Calculated properties

Within r2SCAN, V_O near the SiO2/4H-SiC(1-100) interface (1.3 Å from interface 1 in a-SiO2, coordinated by 2 Si) (remark: one site in one model; one charge is only metastable; its rebonding leaves an atom further out short of a bond; not converged with the cell's size; the same calculation in HSE06 missed its lab check) is found to have an E(+2/0) − E_V in terms of the 4H-SiC valence band edge of -0.61 eV.
The etch step (*Si)2(*SiH)SiH + HCl(g) → (*Si)2SiHCl + *SiH2 (HCl breaking the Si-Si dimer bond; biaxially strained by +2%) on Si(100)-(2×1), with one H on each dimer atom (1.23 nm² cell) was studied in rev-vdW-DF2//r2SCAN+rVV10 (remark: r2SCAN+rVV10 missed its lab check on barriers), where its reaction barrier measured from the adsorbed initial state equals 1.26 eV and its overall energy barrier (largest rise from any state to a later one) equals 1.26 eV.
A free-standing 0.22 nm thick (110) film of Ru2Al3 (I4/mmm) (1 atomic layer) was studied in RPBE on rescaled r2SCAN geometries (remark: this method missed its lab check on elements' work functions), where its electron work function equals 4.51 eV.
Within r2SCAN+rVV10, a surface Al atom (bonded to 5 O; 2.4 Å below the adsorbate-free surface's top heavy atom) beside reacted acetylacetone (enol) (split into C5H7O2 (on Al) and H (on O)) on bare non-crystalline Al2O3 (adsorbate coverage of 0.90 per nm²) (remark: one small patch, and a learned potential made the glass; other products may be lower) is found to have a d_min(Al–O) of 1.80 Å and a max. Al-O bond distance of 1.91 Å.
Within r2SCAN+rVV10 on rescaled rev-vdW-DF2 geometries, outward diffusion of B at the TiN(100) surface (absorbed B (up to 2.15 Å deep) to adsorbed, each in its lowest-energy site, 1.4 atoms/nm²) (remark: not checked against measurements; magnetic, but relaxed without spin; the highest saddle may be that of a move along the surface; the saddle leads to a state with a displaced host atom) is found to have a ZPE-uncorrected overall barrier of 0.35 eV.
Within HSE06 on r2SCAN geometries, an O atom (bonded to 4 In; 3.36 Å from the defect) at an O vacancy holding one H (charge -1; as H on metal; the missing O was bonded to 3 In; nearest metals In at 1.9 Å, In at 2.0 Å, In at 2.4 Å, In at 3.0 Å and Ga at 3.5 Å) in amorphous phase of In-Ga-Zn-O with 3:2:1 cation stoichiometry (remark: such values missed their lab check; a learned potential made the glass; metals trap two of the electrons, and in HSE06 such forms are almost never as stable as charge +1) is found to have a ¹⁷O QCC (C_Q) of -2.19 MHz.
Within binary-encounter-Bethe (BEB) theory on Hartree-Fock orbitals with an ωB97M-V threshold, gaseous Sn(SH)2 (name: bis(sulfanyl)tin) (remark: this method missed its lab check) is found to have a maximum total electron-impact ionization cross section of 12.4 Å².
an interstitial nitrogen impurity just beneath the (10-11) face of ruthenium (weakest-bound N at 10.6 atoms/nm² (7/cell), most stable subsurface site at depth ≤ 2.15 Å, others still adsorbed) was studied in rev-vdW-DF2, where its maximum displacement d_max of any host atom in response to all N in the supercell equals 0.56 Å and its host deformation energy E_def (per cell, all N atoms combined) equals 2.86 eV.
a monolayer of SnS-type PbSnSe2 whose upper sublayer holds Sn and Se and whose lower sublayer holds Pb and Se (nonpolar reference, at the polar phase's lattice) was studied in HSE06 on r2SCAN+rVV10 geometries (remark: not checked against measurements), where its energy difference ΔE relative to the polar phase equals 20.49 meV per 4-atom cell.
the aqueous reaction HF + C6H5F3Si (SMILES F[Si](F)(F)c1ccccc1) → SiF4 + C6H6 (SMILES c1ccccc1) (1 M undissociated species in pure water, implicit solvent only) was studied in DLPNO-CCSD(T)/CBS//B3LYP-D4 plus ωB97M-V/SMD solvation (remark: checked against only a few measurements; the continuum hydrates HF too weakly), where its ΔG at 25 °C equals -116.5 kJ mol⁻¹.
A Be-vacancy complex (V_C–Be_C) in cubic diamond (C) (charge -2, spin 1, about C3v symmetry, nucleus: C with 4 C at 1.51 to 1.55 Å, 1.51 Å from the atom with the most spin, mean of 6 alike) was studied in r2SCAN on HSE06 geometries, where its net unpaired spin inside the atomic Voronoi polyhedron equals 0.001 electrons.
the reaction Cu(hfac)(cod)(g) + 3/2 [Al(N(CH3)2)3]2(g) + 7/2 H2(g) → CuAl2(s) + Al(N(CH3)2)2(hfac)(g) + cod(g) + 7 HN(CH3)2(g) (cod: 1,5-cyclooctadiene, hfac: hexafluoroacetylacetonate) was studied in rev-vdW-DF2 (remark: this method missed its lab check, putting depositions too far uphill), where its reaction energy without zero-point or thermal corrections equals 2.12 eV, its ΔG_rxn (200 °C, each gas at 1 bar) equals -0.60 eV, its ΔG_rxn (300 °C, each gas at 1 bar) equals -1.26 eV and its ΔG_rxn (400 °C, each gas at 1 bar) equals -1.90 eV.
Within PBEsol, the band of the Mo-Cl stretch of Cl bonded to Mo (mixed with the skeletal bend at Mo bonded to Cl and three O; one mode per cell) at the reacting site after the step O-H* + MoO2Cl2 → O-MoO2Cl* + HCl on GaAs(110), with one OH on each top Ga and one H on each top As (1.4 nm² cell) (remark: not checked against measurements; the product may have lower forms) is found to have an infrared band strength per cell for out-of-plane polarisation of 32 km/mol.
Within RPBE on r2SCAN geometries, Mg diffusion by exchange with a vacancy in IrAl (Pm-3m, cubic) (substitutional on the Ir site, paired with V_Ir) (remark: the same calculation in r2SCAN missed its lab check; an upper bound) is found to have a Q at fixed vacancy concentration of 4.37 eV.
Within r2SCAN on HSE06 geometries, the N-N pair (N_O–N_O) in hexagonal La2O3 (charge +1, spin 1/2, on the O site with 6 La at a mean 2.73 Å and the O site with 4 La at a mean 2.39 Å, about Cs symmetry, nucleus: O with 4 La at 2.36 to 2.46 Å, 4.8 Å from the atom with the most spin) (remark: this charge is never the stable one; in a test radical the isotropic part was over 25% off the all-electron value) is found to have an isotropic hyperfine interaction with the oxygen-17 nucleus of -3.39 MHz and an A_dip(¹⁷O) (A∥ = A_iso + 2A_dip) of -0.89 MHz.
The vacancy-Si pair (V_B–Si_B) in c-BN (charge 0, spin 1, about Cs symmetry, nucleus: B with 4 N at 1.52 to 1.59 Å, 3.06 Å from the atom with the most spin, mean of 2 alike) was studied in PBEsol on HSE06 geometries, where its isotropic hyperfine parameter a for ¹¹B equals -4.27 MHz, its dipolar hyperfine coupling T of ¹¹B (A∥ = a_iso + 2T) equals 1.14 MHz, its C_Q(¹¹B) equals -0.53 MHz and its net unpaired spin inside the atomic Voronoi polyhedron equals 0.004 electrons.
Within PBEsol on r2SCAN geometries, W-site Be in amorphous WSi2 (mean across local environments, one per site) (remark: not checked against measurements; a learned potential made the glass) is found to have an E_sub with μ_Be and μ_W set to the bulk elements of 1.21 eV.
Cd on Ge's site in diamond-cubic Ge (Fd-3m) (at the measured lattice, charge -1, spin 1/2, about Cs symmetry, nucleus: Ge with 4 Ge at 2.44 to 2.45 Å, 3.92 Å from the atom with the most spin) was studied in HSE06 (remark: probably depends on the cell's size; sensitive to the k-mesh; the isotropic part lacks core polarization), where its isotropic ⁷³Ge hyperfine constant equals -3.83 MHz and its anisotropic ⁷³Ge hyperfine coupling constant b (A∥ = a + 2b) equals -1.70 MHz.
gaseous Ru(SiClF2)Cl3 was studied in ωB97X-D3(BJ), where its dipole moment equals 2.00 D.
The band of the wag of NH2 bonded to Hf and Si (mixed with the Si-N stretch of NH2 bonded to Hf and Si; the 4th highest in wavenumber of 4 such; one mode per cell) at the reacting site after the step N-H* + HfI4 → N-HfI3* + HI on β-Si3N4(0001) with 6.0 NH2/nm² and 6.0 NH/nm² (cell area 1.5 nm²) was studied in PBEsol (remark: such values missed their lab check in r2SCAN+rVV10; the product may have lower forms; less sure, as it couples to atoms that were held), where its harmonic frequency ω equals 748 cm^-1.
Within r2SCAN on HSE06 geometries, the N-C pair (N_O–C_O) in HfZrO4 (Pc, monoclinic) (polar orthorhombic phase, Hf and Zr in alternate (001) planes, charge 0, spin 1/2, on the O site with 2 Hf and 2 Zr at a mean 2.19 Å and the O site with 2 Hf and 2 Zr at a mean 2.19 Å, about C1 symmetry, nucleus: Hf with 6 O at 2.07 to 2.22 Å and 1 C at 2.38 Å, 2.38 Å from the atom with the most spin) is found to have a net unpaired spin inside the atomic Voronoi polyhedron of 0.057 electrons.
Within PBE0-D3(BJ)/SMD//B3LYP-D4 with 12 explicit outer waters, [RhCl(H2O)5]²⁺(aq) ⇌ [RhCl(OH)(H2O)4]⁺(aq) + H⁺(aq) (remark: the same calculation in ωB97M-V/SMD missed its lab check; the method's mean absolute error on like measurements is 2.2 log units) is found to have a pKa (25 °C) of -0.3.
The reaction Mg-O + H2 → Mg-H + H-O of one molecule with one Mg-O bond in glassy MgSiO3 (for one 1.91 Å bond chosen for a low-energy transition state, attacked Mg bonded to 5 O, leaving O bonded to 1 Si and 2 Mg at 88° and 170° to that bond) was studied in r2SCAN+rVV10 (remark: a learned potential made the glass; other bonds change too; the attacked bond doesn't fully break), where its ZPE correction to ΔE_rxn (relative to the separated gas molecule and glass) equals 0.18 eV.
Within B3LYP-D4/C-PCM, the second transition state in the aqueous cleavage of the Si-O bond of SiF3-OSn(OH)3 (a cluster model of a silicate of Sn) by F⁻ (3 further explicit waters, etchant at 1 mol/L, associative path; at this point: 2 H transfers) is found to have a r(Si–O_leaving) of 1.643 Å and an imaginary frequency magnitude of 477 cm^-1.
Within RPBE on r2SCAN+rVV10 geometries, a shorted capacitor of wurtzite Ga0.67Sc0.33N (0001) between Re(0001) electrodes (8 cation planes thick, ordered alloy with zigzag chains of the rarer cation, hcp Re strained to fit the film, single domain) (remark: not checked against measurements; an interface reacted) is found to have an internal electric field along the film normal (positive along the polarization) of 0.8 MV/cm.
Within binary-encounter-Bethe (BEB) theory on G0W0 levels//ωB97X-D3(BJ), gaseous MoCl5(py) (name: pentachloro(pyridine)molybdenum) (remark: not checked against measurements) is found to have a total electron ionization cross section at 70 eV of 36.1 Å², a total electron ionization cross section at 100 eV of 34.7 Å², a total electron ionization cross section at 200 eV of 27.1 Å², a total electron ionization cross section at 500 eV of 15.6 Å² and a total electron ionization cross section at 1000 eV of 9.42 Å².
Within ωB97X-D3(BJ), gaseous YCl2(NEt2)⁻ (doublet, rearranged, anion of: dichloro(diethylamido)yttrium) is found to have a shortest Y–Cl distance of 2.525 Å and a r(Y-N) of 2.149 Å.
Within r2SCAN on HSE06 geometries, In on Hf's site next to N on O's site in monoclinic HfO2 (P21/c) (charge +3, spin 1/2, on the O site with 3 Hf at a mean 2.08 Å, about C1 symmetry, nucleus: O with 1 N at 1.34 Å, 2 Hf at 2.23 to 2.50 Å and 1 In at 2.25 Å, 1.34 Å from the atom with the most spin) is found to have a ¹⁷O NQCC of -11.3 MHz and a net unpaired spin inside the atomic Voronoi polyhedron of 0.169 electrons.
Within PBE0-D3(BJ)//ωB97X-D3(BJ), the gas-phase dissociation WCl4(OiPr)2 → WCl3(OiPr)2 + Cl (remark: not checked against measurements) is found to have a bond dissociation energy at 0 K of 2.64 eV.
Within harmonic transition-state theory on RPBE//rev-vdW-DF2, the reaction TiBr4* → TiBr3* + Br* on Al-terminated γ-TiAl(110) precovered with 6.6 C2H5 per nm² (surface cell area 1.37 nm²) (remark: the barrier may be too high, as the path starts above the reactants' lowest state; the surface itself rearranges; may include the slab's own magnetism; the layer rearranges into a higher form than its reference, and a lower one may exist; may include a further rebuilding of the surface; may be too fast, as any rise to the separated fragments isn't counted) is found to have a log10 of the reactive sticking probability at 300 °C, assuming no blocking by the layer of -32.8.
the formation of MoP* and NH3* from Mo(NH3)P* on the Mo/N-terminated (001) facet of β-phase Mo2N was studied in harmonic transition-state theory on rev-vdW-DF2 (remark: this method missed its lab check on barriers), where its log10 of the rate constant of the forward reaction in s⁻¹ at 200 °C equals 3.7, its log10 of the rate constant of the forward reaction in s⁻¹ at 300 °C equals 5.2 and its log10 of the rate constant of the forward reaction in s⁻¹ at 400 °C equals 6.3.
Within r2SCAN, a Ga atom (bonded to 4 O; 2.89 Å from the defect) at an O vacancy (charge +2; the missing O was bonded to 3 Ga; nearest metals Ga at 1.7 Å, Ga at 2.4 Å, Ga at 2.7 Å, Ga at 2.9 Å and Ga at 3.2 Å) in Ga-Zn-O in the amorphous phase (Ga:Zn at. ratio 5:1) (remark: not checked against measurements; a learned potential made the glass; without the cell's charged background, about 0.2 eV higher per unit of positive charge; with the core hole its sign may differ) is found to have an initial-state Ga 1s binding energy relative to the average for gallium in the defect-free film of 0.05 eV and an initial-state chemical shift of the Ga 1s XPS binding energy from the same atom's defect-free value of 0.10 eV.